Simulation summary

Task: estimate the r2SCAN result for Al2Ga2BP5 [R3m].
Answer: theoretical smallest direct gap 1.095 eV

Task: estimate the HSE06 result for MgS2 [Pa-3] ((001)-plane biaxial strain: +1%).
Answer: theoretical smallest direct gap 3.766 eV

Q: What does HSE06 give for Mg5S4Te [I-4m2] ((001)-plane biaxial strain: +1.5%)?
A: The theoretical smallest direct gap is 2.931 eV, the energy relative to the unstrained cell is 1.505 meV/atom and the mean in-plane stress, positive in tension is 0.650 GPa.

Task: estimate the DD-RSH-CAM result for AlYF6 [Fm-3m].
Answer: theoretical smallest direct gap 14.50 eV